First-principles data

1. H-terminated Si(111) (one H per surface Si) after addition of 0.9 HCl per nm², recoil ejection of SiCl from the surface, kick along the outward normal to the group SiCl as a whole, which has 3 Si-Si bonds to the surface and whose Si lies 2.24 Å below the highest atom, 1.15 nm² cell at 0 K: DFT-r2SCAN mean length of its Si-Si bonds to the surface (before the kick) 2.34 Å, Si-Cl bond length within the group (before the kick) 2.09 Å, total QTAIM charge of the group prior to recoil -0.16 e